DFT results

At the r2SCAN+rVV10 level, CF adsorbed on the Ru(0001)(2×2)-O surface with O in hcp hollows at 1/4 ML (non-dissociative adsorption, θ = 0.99 nm⁻²) (remark: at best metastable, as a reacted form is lower in r2SCAN+rVV10) shows a net Bader charge on the adsorbate of -0.43 e, a work function change on adsorption of 0.17 eV and a magnitude of the adsorbate's Hirshfeld spin moment of 0.00 μB. At the rev-vdW-DF2 level, the Mo(PF)F adsorbate on Mo(110) shows a net Bader charge on the adsorbate of -0.98 e, a work function change on adsorption (one adsorbate per 1.12 nm²) of 0.14 eV and a highest harmonic wavenumber of the adsorbate of 693 cm-1.